HISS predicts that the Zr-H pair (Zr_{Si}–H_{i}) in low quartz (silica) (total magnetic moment 1 μB for q = 0 and 0 μB for q = -1, metastable configuration at q = -1) (remark: one charge is never the lowest (negative U); such values missed their lab check) has a relaxation energy (charge 0, from the geometry of charge -1) of 3.25 eV and a relaxation energy (charge -1, from the geometry of charge 0) of 3.05 eV.
r²SCAN+rVV10 predicts that monoclinic (P21/c) HfO2 with Tb on 6.25% of the cation sites and compensating vacancies on 1.56% of the O sites (stress-free, one quasi-random Hf30Tb2O63 cell) (remark: not checked against measurements; 4f levels left out) has a calculated band gap (counting any defect levels) of 4.28 eV.
HSE06 on r²SCAN geometries gives the recoil ejection of H2O from the surface of hydroxylated m-HfO2 (-111) with 2.3/nm² terminal OH and 2.3/nm² bridging OH, subsequently modified by adding HCl (0.8/nm²) (H2O recoiling as a unit along the outward normal, bound to the surface by 1 O–Hf bond, its O initially 0.59 Å below the uppermost atom, 1.31 nm² supercell at 0 K) (remark: not checked against measurements) a frozen-atom removal energy (to take neutral H2O far away with every atom frozen) of 1.67 eV.
HSE06 ΔSCF on r²SCAN geometries gives Ga on Al's site next to Hf on Al's site in wurtzite AlN (space group P63mc) (charge -1, atom: Hf with 4 N at 2.02 to 2.19 Å, part of the defect) (remark: such values missed their lab check, which had only other elements; the frozen core may make Hf's shifts 10 to 20% too large) a core-level Hf 4f binding-energy shift (relative to Hf on Al's site at charge +1) of -1.88 eV.
harmonic transition-state theory on r²SCAN+rVV10//rev-vdW-DF2 predicts that dissociation of adsorbed cyclo[C(CHCH3)CHCHCHCH] into cyclo[C(CCH3)CHCHCHCH]* and H* on Co/Si-terminated CoSi2(110) (remark: the same calculation in rev-vdW-DF2 missed its lab check on barriers) has a log10 of the forward rate constant in s⁻¹ (200 °C) of 4.1, a log10 of the forward rate constant in s⁻¹ (300 °C) of 5.8, a log10 of the forward rate constant in s⁻¹ (400 °C) of 7.1 and a log10 of the reaction probability per collision from the gas (300 °C) of 0.0.
r²SCAN+rVV10//rev-vdW-DF2 predicts that the reaction Ir(hfac)(CO)2* → Ir(CO)2* + hfac* on Ir(211) precovered with 7.7 NH per nm² (1.82 nm² cell, hfac: hexafluoroacetylacetonate) (remark: the same calculation in rev-vdW-DF2 missed its lab check on clean surfaces' barriers; an adsorbed state may be short-lived; it may split as it lands; the barrier may be far too high, as the path may not begin at the reactant's lowest pose; DFT didn't follow the whole path) has an activation barrier from the adsorbed reactant of 0.89 eV.
HSE06 predicts that O_i near the a-HfO2/a-In2O3 interface (d = 2.5 Å from interface 1 into a-HfO2, first shell: 2 Hf / 1 O (charge +2), 3 Hf (charge -2)) (remark: one site in one model; shallow levels aren't counted; includes a wider rearrangement of the stack; the defect moves or rebonds away from this site; its depth differs with its charge) has a stable charge with the Fermi level at the VBM of amorphous In2O3 of 2 e and a stable charge with the Fermi level at the CBM of amorphous In2O3 of -2 e.
r²SCAN+rVV10//rev-vdW-DF2 predicts that the dissociation of adsorbed O3 into O2* and O* on Ru(10-15) bearing 1.2 2,4-dimethylpentadienyl per nm² (1.69 nm² cell, dmpd: 2,4-dimethylpentadienyl) (remark: the same calculation in rev-vdW-DF2 missed its lab check on clean surfaces' barriers; no saddle was found on the path) has an energy of the proposed path's top relative to the gas-phase reactant of -4.39 eV.